CsUWO6 in Imma by r²SCAN+U → magnetic moment 0.00 Bohr magnetons per atom
Ba<sub>2</sub>Co(AsO<sub>4</sub>)<sub>2</sub> in P-1, #2 by r²SCAN+U → magnetic moment 0.00 Bohr magnetons per atom
IrPd<sub>3</sub>Pt<sub>4</sub> in I4/mmm, #139 by r²SCAN → magnetic moment 0.00 Bohr magnetons per atom
Rb<sub>3</sub>USb<sub>3</sub>Se<sub>8</sub> in R-3m, #166 by r²SCAN+rVV10 → magnetic moment 0.00 Bohr magnetons per atom
CrSnGeO6 in P42nm by r²SCAN+U → magnetic moment 0.22 Bohr magnetons per atom
Mn<sub>4</sub>SnO<sub>8</sub> in C2/m, #12 by r²SCAN+U → magnetic moment 0.00 Bohr magnetons per atom
NbMn4Fe in F-43m by r²SCAN → magnetic moment 0.00 Bohr magnetons per atom
Ni<sub>2</sub>Pd<sub>5</sub> in C2/c, #15 by r²SCAN → magnetic moment 0.50 Bohr magnetons per atom